Computed values

Q: What does r²SCAN give for Ti5Re4Rh in P4/mmm, tetragonal?
A: The ρλ product along the least favorable axis is 21.3 ×10⁻¹⁶ Ω m².